LDA predicts that alpha-diniobium carbide (Pnma, #62) (+2.25% biaxial strain in the (001) plane, other dimensions held) has a D(E) averaged from about 0.4 eV below to about 0.4 eV above EF of 0.494 states/eV per atom.

PBEsol gives BAlP2 (P-4m2) (+1.5% shear strain between [110] and [001]) an E(ε) − E(0) of 0.947 meV atom⁻¹ and a σ_shear of 1.304 GPa.

PBE predicts that KScSTe (R3m) (+1.5% uniaxial strain along [11-20]) has a unit-cell edge length a of 4.058 Å, a cell parameter along the c axis of 23.36 Å, a calculated density of 3.611 g/cm³, a ⟨dNN⟩ of 2.863 Å, a shortest bond length from S to its first coordination sphere of 2.658 Å and a longest S–neighbour distance in the first coordination sphere of 2.688 Å.

rigid-ion Morse (force field) predicts that cubic perovskite calcium titanate (at 8 GPa) (remark: without LO-TO splitting) has a top zone-centre optical mode of 804 cm⁻¹.

PBEsol gives cubic Al1 Mo6 Pt1 (Pm3̄, #200) a GH of 129.1 GPa, a Hill-averaged Young's modulus of 333.6 GPa, a C11 of 513.5 GPa, a C12 of 144.3 GPa and a C44 of 101.3 GPa.

GFN1-xTB (tight binding) gives hexagonal titanium disulfide (P6₃/mmc, #194) (-1.5% uniaxial strain along [0001], other dimensions held) (remark: doubtful: it relaxed to a cell whose proportions differ from the given one's by over 8%; without LO-TO splitting) a top zone-centre optical mode of 369 cm⁻¹.

r2SCAN predicts that rhombohedral B1 Be2 Cs1 F2 O3 (R32, #155) has a static k value of 5.

PBE gives monoclinic Fe1 La4 Sb9 (C2/m, #12) a heat of formation of -0.7 eV per atom.